DFT results

LDA predicts that Si8GeC5Sn2 (P3m1, #156) (remark: doubtful: it includes the strain energy of another functional's geometry) has an energy of mixing from Si4Ge3Sn and Si4C3Sn in the P3m1 structure of 47.60 meV/atom.